Simulation summary

Task: estimate the DFT-r2SCAN result for CsSbO3 (space group P21/m).
Answer: density 4.93 g/cm³, energy above competing phases 47 meV/atom and cohesive energy 4.01 eV/atom

As measured, CdO (Fm-3m) has an optical gap of 2.5 eV (direct).
Q: What does DFT-HSE06 give for cadmium monoxide (space group P63/mmc, #194)?
A: The calculated band gap is 1.11 eV.

Task: estimate the a learned potential, which relaxed it where DFT didn't result for YSbO3 (space group P21/c).
Answer: volume, as a learned potential alone relaxes it 16.15 Å³ per atom, formation energy, as a learned potential alone relaxes it -2.738 eV per atom and energy above rivals, as a learned potential alone relaxes it 87 meV per atom

Task: estimate the vdW-DF-cx result for ordered Hg0.5Cd0.5I2 (space group P-4m2, #115).
Answer: density 5.68 g/cm³ and energy above competing phases 15 meV/atom

Task: estimate the Boltzmann equation in PET-MAD, on a structure that the potential relaxed and DFT didn't result for RbGaSnO4 (space group P21/m, #11) (temperature: 300).
Answer: mean lattice thermal conductivity at 300 K by the Boltzmann equation in a learned potential 3.52 W/(m K), lattice thermal conductivity in its best direction at 300 K by the Boltzmann equation in a learned potential 4.89 W/(m K), lattice thermal conductivity in its worst direction at 300 K by the Boltzmann equation in a learned potential 1.40 W/(m K), ratio of the best direction's lattice thermal conductivity to the worst's at 300 K by the Boltzmann equation in a learned potential 3.50, mean lattice thermal conductivity with one isotope of each element at 300 K by the Boltzmann equation in a learned potential 3.56 W/(m K) and mean width of the phonons, as a share of their frequency, at 300 K by the Boltzmann equation in a learned potential 3.2 %

As measured, AgBr (NaCl structure, Fm-3m) has a band gap of 2.6 eV (298 K).
Task: estimate the vdW-DF-cx result for AgBr (space group Cmcm).
Answer: calculated band gap 0.20 eV

Q: What does DFT-r2SCAN give for CsTi2Cu2As3 (space group P-4m2, #115)?
A: The spin polarisation of the current, negative for the minority spin is 1 %, the lowest plasma frequency of any direction is 0.56 eV, the highest plasma frequency of any direction is 2.40 eV, the resistivity times mean free path is 33.8 10⁻¹⁶ Ω m², the resistivity times mean free path, along the best axis is 23.4 10⁻¹⁶ Ω m² and the resistivity times mean free path, along the worst axis is 323.5 10⁻¹⁶ Ω m².

Task: estimate the DFT-r2SCAN result for pyrochlore yttrium dititanate.
Answer: net magnetic moment 0.00 μB per atom